| compound | space group | case | method | remark | result |
|---|---|---|---|---|---|
| clean RuAl(110) | - | surface Ru atom (bonded to 6 Al and 4 Ru, and to N of the adsorbate; level with the adsorbate-free surface's top heavy atom; one of 2 alike) beside reacted NF3 (split into N (on Al and Ru) and 3 × F (on Al and Ru)), coverage 1.00 per nm² | r2SCAN+rVV10 | other products may be lower | minimum Ru–Al bond length 2.52 Å; maximum Ru–Al bond length 2.70 Å; smallest bonded Ru–Ru distance 2.82 Å; Ru-Ru bond length (max) 3.13 Å; surface–adsorbate Ru–N bond length 1.85 Å |
| the aqueous cleavage of the Si-O bond of Si(OH)2-O in the ring Si(OH)2O(Si(OH)2O) (a cluster model of strained SiO2) by HF2⁻ | - | 3 further explicit waters, etchant at 1 mol/L, associative path | r2SCAN-D4/SMD//B3LYP-D4 | this method missed its lab check | G_rel of the reactant complex (RC) at 25 °C, with the infinitely separated reactants set to zero -12.3 kJ mol⁻¹; G(TS1) − G(separated reactants) for Si–F formation at 25 °C 6.2 kJ mol⁻¹; ΔG of the adduct intermediate with respect to the separate reactants at 25 °C -48.2 kJ mol⁻¹; G_rel of transition state 2 (H transfer and Si–O bond rupture, 25 °C, zero at the isolated reactants) -46.9 kJ mol⁻¹; G_rel of the product complex (25 °C, reference: infinitely separated reactants) -111.2 kJ mol⁻¹ |
| gaseous TaHCl3 | - | name: trichlorohydridotantalum | binary-encounter-Bethe (BEB) theory on Hartree-Fock orbitals with an ωB97M-V threshold | not checked against measurements; Hartree-Fock's electronic state may differ from DFT's | σ_max (total electron-impact ionization) 13.5 Å²; electron ionization (EI) cross-section peak energy 71 eV |
| iPrOH adsorbed on TiN(111), with a full layer of NH in the places of the next N | - | coverage 1.08 per nm², intact | r2SCAN+rVV10 | an idealized termination | minimum H-bond length, adsorbate O-H···N (H···acceptor distance) 2.33 Å; largest Δd(O-H) on adsorption 0.011 Å; largest Δd(C-C) on adsorption 0.010 Å |
| P21/c-phase ZrO2 with 3.12% of cation sites Ga, 3.12% of cation sites Sc and 1.56% of O sites vacant to compensate charge | - | stress-free, one quasi-random Zr30GaScO63 cell | r2SCAN+rVV10 | - | β angle 99.4 degrees; cell volume per cation 34.87 Å^3 |
| cyclo[CH2CH2CH2CH2CHCH]* → cyclo[CH2CH2CH2CHCHCH]* + H* on the Al-terminated (110) surface of Al3Ti | - | - | RPBE//rev-vdW-DF2 | not checked against measurements | surface reaction energy ΔE, each adsorbate in its own cell 0.45 eV |
| bare AlN(10-10) surface | - | reaction Ga (adatom) + Al (top layer) → Ga (top layer) + Al (adatom) (an adatom's exchange into the top layer), 1.23 nm² cell | r2SCAN+rVV10 | not checked against measurements | reaction energy, E(products) − E(reactants) 1.70 eV; reaction energy to the product, at the best site found 1.51 eV |
| hexagonal GaN | No. 186 | wurtzite structure, under a constant hydrostatic pressure of 8 GPa, in shear on (0001) along [1-100], other stresses relaxed, stress and strain counted from the hydrostatic state | DFT-r2SCAN | - | ΔH_strain at 1.4% shear strain 0.7 meV per atom; ΔH_strain at 3.5% shear strain 4.0 meV per atom; ΔH_strain at 7% shear strain 16.1 meV per atom; ΔH_strain at 10.5% shear strain 36.0 meV per atom; ΔH_strain at 14% shear strain 63.1 meV per atom; ΔH_strain at 17.5% shear strain 96.8 meV per atom |
| α-quartz SiO2(0001) with 9.7 F per nm² and adsorbed SiCl4 | - | coverage 0.70 per nm², intact | r2SCAN+rVV10 | - | deformation energy of the substrate 0.01 eV; adsorbate distortion energy 0.00 eV; adsorbate-surface interaction energy E_int at the adsorbed geometry -0.31 eV; E_ads,nl (nonlocal dispersion part of the adsorption energy) -0.24 eV; zero-point energy change upon adsorption (ΔZPE) 0.01 eV; highest harmonic vibrational frequency of the adsorbate 614 cm-1 |
| the gas-phase reaction MoO2F2 → MoO2F + F | - | - | PBE0-D3(BJ) | - | 298 K enthalpy of reaction 538.9 kJ mol⁻¹; reaction entropy ΔS at T = 298 K and p = 1 bar 152 J/(mol K) |
| substitutional W at a lattice site 0.7 Å below the stepped Mo(321) surface | - | - | r2SCAN+rVV10 on rescaled rev-vdW-DF2 geometries | the same calculation in rev-vdW-DF2 missed its lab check on pure metals | W_Mo defect formation energy with chemical potentials from solid W and solid Mo 0.19 eV; segregation energy relative to the equivalent site 4.0 Å below the surface (negative if this site is favored) 0.17 eV |
| cubic SiC | No. 216 | in tension along [111], other stresses relaxed | DFT-r2SCAN | - | small-strain Young's modulus 569 GPa |
| β-Ga2O3 | - | vacancy on the Ga sublattice, tetrahedral Ga site, charge -3, no free-carrier scattering, 1e20 defects/cm³, averaged over directions | r2SCAN + T-matrix and Boltzmann transport | this method missed its lab check on dopants that give free carriers; the defect's scattering is probably a little low; the change in the bonds probably reaches beyond the atoms calculated; probably a little high, from the phonon mesh; a lower structure may have been missed; this charge state may not be the stable one | relative decrease in lattice thermal conductivity κL at 300 K 28 %; increase in thermal resistivity at 300 K 21 m K/kW |
| H at the Σ11 (113)[1-10] symmetric tilt grain boundary in fcc Cu | - | interstitial, 3.14 solute atoms per nm² | r2SCAN + Landauer transport | this method missed its lab check on pure metals' clean boundaries | ΔRA relative to the clean boundary 0.0629 fΩ m²; specific resistance 0.128 fΩ m²; average reflection probability R 12.7 %; ballistic Landauer conductance per unit area 0.9906 ×10¹⁵ S/m² |
| clean Si(100)-p(2×2) surface with asymmetric dimers | - | O atom (in C5H7O; bonded to C, and to Si of the surface) of reacted acetylacetone (enol) (split into C5H7O (on Si) and OH (on Si)), coverage 0.85 per nm² | PBEsol ΔSCF on r2SCAN+rVV10 geometries | other products may be lower; less sure, as electrons probably drifted into a level that the hole pulls down | O 1s XPS peak position on a binding-energy scale zeroed at the adsorbate-free surface's vacuum level and calibrated with one measured line 537.68 eV |
| Ru(0001) with one hcp-bound O atom per four top-layer Ru atoms (2×2 periodicity) | - | W atom (bonded to 6 F, and to O of the surface) of intact adsorbed WF6, coverage 0.99 per nm² | r2SCAN on r2SCAN+rVV10 geometries | partly dissociated, with a bond stretched by over 18%; a bond of the surface opens | ground-state q_Bader(W) 3.28 e; QTAIM charge of W in the presence of the core hole, including the hole's charge 3.01 e; adsorbate's uptake of Bader electrons in response to core ionisation (overstates the charge transfer) 0.97 |